With r2SCAN+rVV10, we obtain for TaVCSe₂ (P3m1) a formation energy of -0.8 eV/atom.
Calculations on the magnesium cadmium copper oxide MgCdCu₂O₄ (R3m) with TASK yield a magnetic moment of 0.2 μB/atom.